## α-cristobalite SiO2(101) with 2.4 OSiMe3 and 2.4 OH per nm², C atom (in C2H6N; bonded to 3 H and N; C-N 1.46 Å; one of 2 alike) of reacted Sn(NMe2)4 (split into C4H12N2Sn (with no bond to the surface), C2H6N (on Si) and C3H9N (with CH3 from the slab, with no bond to the surface)), coverage 0.61 per nm²
PBEsol ΔSCF on r²SCAN+rVV10 geometries results
remark: not checked against measurements; one of several forms of this termination; other products may be lower
core-level C 1s binding-energy shift (relative to C bonded to 3 H and N in gaseous Sn(NMe2)4): -0.30 eV